Computed values

Formula; Space group; Case; Method; Electron affinity χ [eV]
Ni11Zn2O13; Immm, orthorhombic; (011) face, terminated by half a plane of O over Zn, O, Ni, O, Ni, O, Ni, O and Ni, from the bulk band edges; r2SCAN+U; 2.34
Ca2TiO4; I4/mmm; (103) surface, ending in half a plane of O over Ca, from the bulk band edges; r2SCAN; 4.08
Y7LaO12; I2_12_12_1, orthorhombic; (101) face, terminated by LaO2 over Y2O2, from the bulk band edges; r2SCAN; 0.15
rhombohedral caesium germanium chloride; -; (11-20) face, terminated by Cl over CsGeCl, from the bulk band edges; r2SCAN+rVV10; 3.14